Calculated properties

1. amorphous Al2O3 with 7.2×10¹⁴ OH/cm², Mo(CO)6 adsorbed on a full inhibitor layer of CF3COOH (bound by CF3COOH + OH* → C2O2F3* + H2O; 3.6 per nm²), supercell area of 1.11 nm²: transition-state theory on HSE06-D3(BJ)//r2SCAN+rVV10 (remark: not checked against measurements; one patch of a glass that a learned potential made; the slab has a lower form; with estimated vibrations) molecular desorption activation energy from the local Arrhenius slope at 250 °C 0.42 eV, log10 of the rate coefficient for molecular desorption in s⁻¹ at 150 °C 11.4, log10 of the rate coefficient for molecular desorption in s⁻¹ at 250 °C 12.4, log10 of the rate coefficient for molecular desorption in s⁻¹ at 350 °C 13.0
2. bare Mo(110) slab, MoCl5 adsorbed on a full inhibitor layer of butylphosphonic acid (bound by BuPO3H2 → PC4H10O3* + ½ H2; 5.9 per nm²), less one molecule per cell,, supercell area of 1.54 nm²: transition-state theory on optB88-vdW//r2SCAN+rVV10 (remark: not checked against measurements; each molecule is taken to wait as the bound ion; the adsorbed precursor is ionized, so this holds only at about one per cell; the reference layer relaxed to a lower form; with estimated vibrations) molecular desorption activation energy from the local Arrhenius slope at 400 °C 1.98 eV, log10 of the rate coefficient for molecular desorption in s⁻¹ at 250 °C -2.3, log10 of the rate coefficient for molecular desorption in s⁻¹ at 400 °C 2.0, log10 of the rate coefficient for molecular desorption in s⁻¹ at 550 °C 4.7
3. bare Ru(0001) slab, HfCl4 adsorbed on a full inhibitor layer of benzotriazole (bound by benzotriazole → C6H5N3*; 1.9 per nm²), supercell area of 1.57 nm²: transition-state theory on r2SCAN+rVV10 (remark: not checked against measurements; with estimated vibrations) molecular desorption activation energy from the local Arrhenius slope at 250 °C 2.55 eV, log10 A (s⁻¹), molecular desorption, 250 °C 17.6, log10 of the rate coefficient for molecular desorption in s⁻¹ at 150 °C -12.8, log10 of the rate coefficient for molecular desorption in s⁻¹ at 250 °C -7.0, log10 of the rate coefficient for molecular desorption in s⁻¹ at 350 °C -3.0
4. HfO2(-111) (monoclinic, hydroxylated, terminal OH 2.3/nm², bridging OH 2.3/nm²), (dimethylamino)trimethylsilane adsorbed, supercell area of 1.31 nm²: transition-state theory on HSE06-D3(BJ)//r2SCAN+rVV10 (remark: not checked against measurements) molecular desorption activation energy from the local Arrhenius slope at 250 °C 1.18 eV, log10 of the rate coefficient for molecular desorption in s⁻¹ at 150 °C 5.8, log10 of the rate coefficient for molecular desorption in s⁻¹ at 250 °C 8.5, log10 of the rate coefficient for molecular desorption in s⁻¹ at 350 °C 10.3, log10 of the rate coefficient for molecular desorption in s⁻¹ at 450 °C 11.6
5. TiN(100) (clean surface), MoO2Cl2 adsorbed on a full inhibitor layer of benzenethiol (bound by PhSH → C6H5S* + ½ H2; 2.8 per nm²), less one molecule per cell,, supercell area of 1.78 nm²: transition-state theory on r2SCAN+rVV10 (remark: not checked against measurements; its electronic state is in doubt; with estimated vibrations) molecular desorption activation energy from the local Arrhenius slope at 400 °C 3.95 eV, log10 A (s⁻¹), molecular desorption, 400 °C 19.1, log10 of the rate coefficient for molecular desorption in s⁻¹ at 250 °C -19.0, log10 of the rate coefficient for molecular desorption in s⁻¹ at 400 °C -10.5, log10 of the rate coefficient for molecular desorption in s⁻¹ at 550 °C -5.1
6. non-crystalline Si3N4 with 4.3 surface NH2 and 4.3 surface NH per square nanometer, tetrakis(dimethylamido)hafnium adsorbed on a full inhibitor layer of pivalic acid (bound by tBuCOOH + NH2* → C5H9O2* + NH3; 3.4 per nm²), less one molecule per cell,, supercell area of 1.16 nm²: transition-state theory on ωB97M-V//r2SCAN+rVV10 (remark: not checked against measurements; one patch of a glass that a learned potential made; the slab has a lower form; with estimated vibrations) molecular desorption activation energy from the local Arrhenius slope at 250 °C 0.72 eV, log10 of the rate coefficient for molecular desorption in s⁻¹ at 150 °C 10.4, log10 of the rate coefficient for molecular desorption in s⁻¹ at 250 °C 12.1
7. bare W(110), HfCl4 adsorbed on a full inhibitor layer of hexanethiol (bound by HexSH → C6H13S* + ½ H2; 6.1 per nm²), less one molecule per cell,, 1.48 nm² cell: transition-state theory on r2SCAN+rVV10 (remark: not checked against measurements; the reference layer relaxed to a lower form; with estimated vibrations) molecular desorption activation energy from the local Arrhenius slope at 250 °C 0.36 eV, log10 A (s⁻¹), molecular desorption, 250 °C 16.5, log10 of the rate coefficient for molecular desorption in s⁻¹ at 150 °C 12.2, log10 of the rate coefficient for molecular desorption in s⁻¹ at 250 °C 13.0
8. dried a-SiO2 substrate with strained Si exposed at the surface and free OH at 1.4 groups/nm², butanethiol adsorbed, supercell area of 1.45 nm²: transition-state theory on optB88-vdW//r2SCAN+rVV10 (remark: not checked against measurements; one patch of a glass that a learned potential made; the slab has a lower form) molecular desorption activation energy from the local Arrhenius slope at 250 °C 1.22 eV, log10 of the rate coefficient for molecular desorption in s⁻¹ at 150 °C 3.6, log10 of the rate coefficient for molecular desorption in s⁻¹ at 250 °C 6.4, log10 of the rate coefficient for molecular desorption in s⁻¹ at 350 °C 8.3, log10 of the rate coefficient for molecular desorption in s⁻¹ at 450 °C 9.6